Calculated properties

With DFT-PBE, we obtain for Sn2ZrNbO6 (space group R3m) (remark: doubtful: it includes the strain energy of another functional's geometry) a formation enthalpy of -2.2 eV per atom.